Formula & Space group & Functional & Result \\
\hline
orthorhombic CsCuTiSeS$_2$ & C222$_1$ & r²SCAN+rVV10 & average sound velocity v$_m$ 1.93 km/s; maximum sound velocity over all directions 4.58 km/s; minimum sound velocity over all directions 1.26 km/s; acoustic impedance Z (polycrystal) 12.7 MRayl; Cahill's glass limit of the phonon thermal conductivity at room temperature 0.41 W/(m·K) \\
tetragonal LiMg$_4$Cd$_2$AlTe$_8$ & I$\bar{4}$m2 & HSE06 & computed E$_{gap}$ 1.99 eV \\
monoclinic LaYO$_2$(O$_2$) & P2$_1$/m & r²SCAN+rVV10 & density 5.76 g/cc; cohesive energy 6.53 eV atom⁻¹ \\
monoclinic Cu(BF$_4$)F$_2$ & P2$_1$/c & r²SCAN+rVV10 & density 3.66 g/cc; ΔE vs. competing phases 27 meV/atom; cohesive energy 4.30 eV atom⁻¹ \\